monoclinic hafnia (P21/c, No. 14), pair made of Si substituting for Hf and In substituting for Hf (SiHf–InHf), charge -1, C1 symmetry, atom: the defect's Si, with 4 O as neighbours / r²SCAN / Einstein frequency along the stiffest axis (all other atoms fixed): 628 1/cm / Einstein wavenumber along the intermediate principal axis (all other atoms fixed): 596 1/cm / Einstein wavenumber along the softest principal axis (all other atoms fixed): 522 1/cm
diamond cubic Si (Fd-3m), Bi on Si's site next to interstitial Si, charge 0, Cs symmetry, atom: the defect's Si, with 4 Si and 1 Bi as neighbours / r²SCAN (remark: further local modes may be missing) / Einstein frequency along the stiffest axis (all other atoms fixed): 380 1/cm / Einstein wavenumber along the intermediate principal axis (all other atoms fixed): 309 1/cm / Einstein wavenumber along the softest principal axis (all other atoms fixed): 291 1/cm / Einstein frequency along the stiffest axis (all other atoms fixed, 64-site supercell, single k-point): 379 1/cm
low quartz (silica), pair made of S substituting for O and N substituting for O (SO–NO), charge +1, C1 symmetry, atom: the defect's N, with 1 S and 2 Si as neighbours / r²SCAN / Einstein frequency along the stiffest axis (all other atoms fixed): 885 1/cm / Einstein wavenumber along the intermediate principal axis (all other atoms fixed): 712 1/cm / Einstein wavenumber along the softest principal axis (all other atoms fixed): 356 1/cm
4H-silicon carbide, pair made of a native C interstitial and Ti substituting for Si (C_i–Ti_Si), 4H polytype, charge +2, Cs symmetry, atom: the defect's C, with 1 C, 1 Si and 1 Ti as neighbours / r²SCAN / Einstein frequency along the stiffest axis (all other atoms fixed): 1205 1/cm / Einstein wavenumber along the intermediate principal axis (all other atoms fixed): 585 1/cm / Einstein wavenumber along the softest principal axis (all other atoms fixed): 423 1/cm
alpha-aluminum oxide (R-3c, No. 167), pair made of H at an interstitial site and C substituting for O (H_i–C_O), charge 0, C1 symmetry, atom: the defect's C, with 1 H and 4 Al as neighbours / r²SCAN / Einstein frequency along the stiffest axis (all other atoms fixed): 1010 1/cm / Einstein wavenumber along the intermediate principal axis (all other atoms fixed): 791 1/cm / Einstein wavenumber along the softest principal axis (all other atoms fixed): 559 1/cm
HfSiO4 (I41/amd), P on Si's site, charge -1, Cs symmetry, atom: the defect's P, with 3 O and 1 Si as neighbours / HSE06 at r²SCAN's lattice / Einstein frequency along the stiffest axis (all other atoms fixed): 739 1/cm
β-gallium(III) oxide, pair made of C substituting for O and Be substituting for Ga (CO–BeGa), charge +3, at a 6-fold site of Ga and a 4-fold site of O, C1 but nearly Cs symmetry, atom: the defect's C, with 2 O and 1 Ga as neighbours / r²SCAN / Einstein frequency along the stiffest axis (all other atoms fixed): 1131 1/cm / Einstein wavenumber along the intermediate principal axis (all other atoms fixed): 1020 1/cm / Einstein wavenumber along the softest principal axis (all other atoms fixed): 520 1/cm
wurtzite gallium nitride (P63mc, No. 186), pair made of Li substituting for Ga and Ca substituting for Ga (LiGa–CaGa), charge -2, Cs symmetry, atom: the defect's Li, with 4 N as neighbours / r²SCAN (remark: the defect has a further local mode, which wasn't calculated; further local modes may be missing) / Einstein frequency along the stiffest axis (all other atoms fixed): 497 1/cm / Einstein wavenumber along the intermediate principal axis (all other atoms fixed): 490 1/cm / Einstein wavenumber along the softest principal axis (all other atoms fixed): 441 1/cm
beta-Si3N4 (P63/m), C on Si's site next to Hf on Si's site, charge 0, C1 but nearly Cs symmetry, atom: the defect's C, with 3 N as neighbours / r²SCAN / Einstein frequency along the stiffest axis (all other atoms fixed): 1115 1/cm / Einstein wavenumber along the intermediate principal axis (all other atoms fixed): 997 1/cm / Einstein wavenumber along the softest principal axis (all other atoms fixed): 626 1/cm
wurtzite zinc oxide (P63mc, No. 186), pair made of an O-site vacancy and F substituting for O (VO–FO), charge +1, Cs symmetry, atom: the defect's F, with 4 Zn as neighbours / PBEsol at r²SCAN's lattice / Einstein frequency along the stiffest axis (all other atoms fixed): 252 1/cm
monoclinic IGZO (P2/m, No. 10), pair made of a native O interstitial and Al substituting for Ga (O_i–Al_Ga), Ga and Zn ordered in rows, charge +2, C1 symmetry, atom: the defect's O, with 2 O and 1 In as neighbours / r²SCAN / Einstein frequency along the stiffest axis (all other atoms fixed): 733 1/cm / Einstein wavenumber along the intermediate principal axis (all other atoms fixed): 583 1/cm / Einstein wavenumber along the softest principal axis (all other atoms fixed): 293 1/cm
bixbyite indium(III) oxide, pair made of a native O interstitial and Ga substituting for In (O_i–Ga_In), charge 0, C1 symmetry, atom: the defect's O, with 1 O, 1 Ga and 1 In as neighbours / r²SCAN / Einstein frequency along the stiffest axis (all other atoms fixed): 693 1/cm / Einstein wavenumber along the intermediate principal axis (all other atoms fixed): 495 1/cm / Einstein wavenumber along the softest principal axis (all other atoms fixed): 220 1/cm
wurtzite aluminum nitride, H at an interstitial site (H_i), charge -1, C3v symmetry, atom: the defect's H, with 3 Al as neighbours / r²SCAN / Einstein frequency along the stiffest axis (all other atoms fixed): 1689 1/cm / Einstein wavenumber along the intermediate principal axis (all other atoms fixed): 1688 1/cm / Einstein wavenumber along the softest principal axis (all other atoms fixed): 1358 1/cm
B1 magnesium oxide, C substituting for O (CO), charge -2, Oh symmetry, atom: the defect's C, with 6 Mg as neighbours / r²SCAN / Einstein frequency along the stiffest axis (all other atoms fixed): 724 1/cm / Einstein wavenumber along the intermediate principal axis (all other atoms fixed): 723 1/cm / Einstein wavenumber along the softest principal axis (all other atoms fixed): 723 1/cm
anatase titanium dioxide, pair made of H at an interstitial site and a Ti-site vacancy (H_i–V_Ti), charge -3, C1 symmetry, atom: the defect's H, with 1 O as neighbours / r²SCAN / Einstein frequency along the stiffest axis (all other atoms fixed): 3164 1/cm / Einstein wavenumber along the intermediate principal axis (all other atoms fixed): 945 1/cm / Einstein wavenumber along the softest principal axis (all other atoms fixed): 608 1/cm
h-boron nitride, pair made of H at an interstitial site and a B-site vacancy (H_i–V_B), at the measured lattice, charge -2, C1 symmetry, atom: the defect's H, with 1 N as neighbours / r²SCAN (remark: the structure may be metastable in r2SCAN) / Einstein frequency along the stiffest axis (all other atoms fixed): 2624 1/cm / Einstein wavenumber along the intermediate principal axis (all other atoms fixed): 1265 1/cm / Einstein wavenumber along the softest principal axis (all other atoms fixed): 1048 1/cm
diamond (carbon), substitutional N impurity (NC), charge 0, C3v symmetry, atom: the defect's N, with 3 C as neighbours / PBEsol at r²SCAN's lattice / Einstein frequency along the stiffest axis (all other atoms fixed): 938 1/cm
monoclinic ZrO2 (P21/c), F on O's site next to Si on Zr's site, charge -1, at a 4-fold site of O, C1 symmetry, atom: the defect's Si, with 3 O as neighbours / HSE06 at r²SCAN's lattice / Einstein frequency along the stiffest axis (all other atoms fixed): 446 1/cm
sinoite (disilicon dinitride oxide), pair made of an O-site vacancy and C substituting for N (VO–CN), charge 0, C1 symmetry, atom: the defect's C, with 3 Si as neighbours / r²SCAN / Einstein frequency along the stiffest axis (all other atoms fixed): 877 1/cm / Einstein wavenumber along the intermediate principal axis (all other atoms fixed): 867 1/cm / Einstein wavenumber along the softest principal axis (all other atoms fixed): 418 1/cm
zinc-blende gallium arsenide, pair made of Si substituting for Ga and Si substituting for As (SiGa–SiAs), charge 0, C3v symmetry, atom: the other of the defect's two Si, with 1 Si and 3 As as neighbours / r²SCAN / Einstein frequency along the stiffest axis (all other atoms fixed): 365 1/cm / Einstein wavenumber along the intermediate principal axis (all other atoms fixed): 331 1/cm / Einstein wavenumber along the softest principal axis (all other atoms fixed): 331 1/cm
zinc-blende GeSi (F-43m, No. 216), pair made of H at an interstitial site and H at an interstitial site (H_i–H_i), an ordered alloy, charge 0, C2v symmetry, atom: one of the defect's two H, with 1 H as neighbours / r²SCAN / Einstein frequency along the stiffest axis (all other atoms fixed): 2798 1/cm / Einstein wavenumber along the intermediate principal axis (all other atoms fixed): 517 1/cm / Einstein wavenumber along the softest principal axis (all other atoms fixed): 446 1/cm
cubic copper(I) oxide (Pn-3m, No. 224), pair made of H at an interstitial site and H at an interstitial site (H_i–H_i), charge 0, C1 symmetry, atom: the defect's H nearest to Cu, with 2 Cu as neighbours / r²SCAN (remark: the structure may be metastable in r2SCAN; the defect has a further local mode, which wasn't calculated) / Einstein frequency along the stiffest axis (all other atoms fixed): 1490 1/cm / Einstein wavenumber along the intermediate principal axis (all other atoms fixed): 1242 1/cm / Einstein wavenumber along the softest principal axis (all other atoms fixed): 783 1/cm